Calculated properties

Formula	System	Functional	Remark	E_seg (referenced to the film center, negative if favorable) [eV per Al]
a free-standing (101) film of 6 cation layers cut from tetragonal (P42/nmc) ZrO2	indexed on a 3.6 × 3.6 × 5.2 Å cell, bare, doped with 2 Al for Zr and 1 O vacancy per 45 Å² cell, dopants in the outermost cation layer	one-shot HSE06 on r2SCAN+rVV10 orbitals and geometries	the same calculation in r2SCAN+rVV10 missed its lab check; the doped film is only metastable with the dopants in the middle	-0.677
unsupported 6-cation-layer HfO2 (-111) slab cleaved from the monoclinic P21/c phase	bare, doped with 1 Al for Hf and 1 F for O per 44 Å² cell, dopants in the second cation layer	one-shot HSE06 on r2SCAN+rVV10 orbitals and geometries	the same calculation in r2SCAN+rVV10 missed its lab check	-0.309